Computed values

r²SCAN+U gives RbMnHP3O10 (C2/c) (remark: has imaginary modes; without LO-TO splitting) a highest phonon wavenumber at q = 0 (without LO–TO splitting) of 1420 cm⁻¹.
r2SCAN gives AgMgF3 (Pnma) (remark: without LO-TO splitting) a highest phonon wavenumber at q = 0 (without LO–TO splitting) of 499 cm⁻¹.